Relaxed structures from a DFT study of Ni on Ti's site in TiO2 (I41/amd)

They can include metastable forms, forms that only their symmetry keeps from distorting, and reference structures, such as a clean host or a free molecule. Many lattices were held, and may come from another functional. Learned potentials proposed many of the starting structures, and made any amorphous part.

A supercell with the defect (1 Ni, 108 O and 53 Ti atoms, charge +2, net moment 6 μB), relaxed in HSE06:
162
Lattice="-3.7775 7.5551 9.5809 -7.5551 3.7775 -9.5809 -13.2214 -1.8888 4.7904" pbc="T T T"
O -15.078 2.829 -6.431
O -11.311 2.819 -6.398
O -7.536 2.824 -6.409
Ti -13.154 2.837 -5.953
Ti -9.419 2.81 -5.988
Ti -5.659 2.84 -5.971
O -13.21 4.72 -5.571
O -9.43 4.701 -5.578
O -16.892 2.834 -3.993
O -13.222 2.833 -4.014
O -9.437 2.814 -4.012
O -5.674 2.836 -4.01
O -9.442 6.562 -4.004
Ti -13.218 4.732 -3.592
Ti -9.445 4.656 -3.573
Ti -16.993 4.766 -3.567
O -15.104 4.745 -3.179
O -11.331 4.723 -3.181
O -7.554 4.708 -3.167
O -16.991 0.934 -1.616
O -13.205 0.901 -1.594
O -9.473 0.872 -1.594
O -1.942 0.945 -1.577
O -5.695 0.965 -1.605
O -20.769 4.718 -1.622
O -16.998 4.74 -1.621
O -13.221 4.74 -1.62
O -9.443 4.736 -1.617
O -5.671 4.713 -1.611
O -9.444 8.419 -1.598
O -13.214 8.526 -1.625
Ti -3.858 0.948 -1.194
Ti -15.098 0.956 -1.187
Ti -7.598 0.957 -1.211
Ti -11.346 1.1 -1.175
Ti -18.891 4.718 -1.191
Ti -15.097 4.728 -1.199
Ti -7.552 4.724 -1.197
Ti -11.336 4.802 -1.202
Ti -11.345 8.541 -1.185
O -18.873 2.838 -0.773
O -15.095 2.838 -0.787
O -7.582 2.826 -0.77
O -3.796 2.833 -0.776
O -11.333 2.887 -0.82
O -18.892 6.62 -0.779
O -15.101 6.616 -0.785
O -11.353 6.64 -0.791
O -7.542 6.608 -0.772
O -11.26 10.417 -0.801
O -11.34 1.013 0.737
O -7.607 0.931 0.797
O -3.779 0.943 0.786
O -15.135 0.957 0.78
O -18.909 4.732 0.784
O -15.125 4.729 0.773
O -7.55 4.721 0.788
O -11.33 4.751 0.763
O -15.096 8.499 0.771
O -11.332 8.524 0.765
Ti -18.89 2.835 1.206
Ti -15.118 2.841 1.197
Ti -11.34 2.822 1.217
Ti -7.561 2.828 1.206
Ti -3.787 2.829 1.197
Ti -18.888 6.611 1.198
Ti -15.112 6.613 1.189
Ti -11.335 6.608 1.198
Ti -7.567 6.587 1.199
Ti -15.043 10.39 1.177
Ti -11.288 10.408 1.2
Ti -22.668 6.452 1.263
O -17.006 2.848 1.622
O -5.674 2.818 1.618
O -13.234 2.858 1.615
O -9.442 2.862 1.621
O -17.008 6.632 1.611
O -13.224 6.618 1.615
O -9.44 6.629 1.613
O -20.792 6.65 1.612
O -13.202 10.382 1.617
O -11.272 -0.931 3.218
O -15.115 2.817 3.182
O -11.336 2.836 3.165
O -7.557 2.818 3.186
O -3.775 2.823 3.175
O -18.896 6.614 3.174
O -15.115 6.596 3.168
O -11.332 6.606 3.168
O -7.555 6.609 3.175
Ti -13.376 -0.931 3.569
Ti -17.005 2.82 3.594
Ti -13.233 2.821 3.583
Ti -5.667 2.835 3.593
Ti -1.892 2.768 3.557
Ti -9.447 2.851 3.581
Ti -20.77 6.611 3.601
Ti -16.994 6.614 3.586
Ti -13.228 6.603 3.576
Ti -9.451 6.618 3.593
Ti -5.684 6.615 3.604
Ti -9.28 -0.937 3.722
O -13.177 0.928 3.989
O -9.489 0.93 3.985
O -17.016 4.721 4.016
O -13.212 4.715 4.011
O -9.441 4.722 4.01
O -5.652 4.725 4
O -20.83 8.511 3.993
O -16.994 8.492 4.017
O -13.212 8.481 4.014
O -9.439 8.499 4.017
O -13.261 -0.942 5.581
O -17.022 2.827 5.574
O -13.208 2.815 5.559
O -9.444 2.829 5.564
O -5.652 2.841 5.568
O -20.757 6.618 5.569
O -16.969 6.602 5.572
O -13.253 6.591 5.57
O -9.464 6.607 5.573
O -5.695 6.609 5.564
Ti -13.199 0.924 5.988
Ti -17.042 4.715 5.962
Ti -13.185 4.701 5.958
Ti -9.421 4.734 5.987
Ti -5.662 4.729 5.979
Ti -20.755 8.462 6.017
Ti -16.98 8.477 5.987
Ti -13.242 8.455 5.985
Ti -9.441 8.502 5.987
O -15.11 0.945 6.408
O -11.324 0.915 6.404
O -15.111 4.616 6.388
O -18.883 4.722 6.412
O -11.34 4.702 6.408
O -7.554 4.718 6.397
O -3.764 4.774 6.389
O -22.646 8.531 6.406
O -18.87 8.486 6.417
O -15.113 8.539 6.394
O -11.357 8.499 6.421
O -7.584 8.497 6.422
O -9.441 4.709 7.958
O -16.984 4.766 7.991
O -13.233 4.776 7.983
Ti -15.117 4.559 8.255
Ti -11.334 4.716 8.375
Ti -7.558 4.719 8.383
O -15.106 2.802 8.826
O -18.89 6.615 8.811
O -15.121 6.551 8.759
O -11.252 6.611 8.784
O -7.569 6.611 8.802
O -11.371 4.738 10.364
O -15.109 4.701 10.484
Ti -11.174 6.614 10.714
Ti -18.875 6.618 10.759
Ni -15.101 6.604 10.779
O -13.199 6.611 11.074
O -17.066 6.617 11.239
O -9.395 6.61 11.19
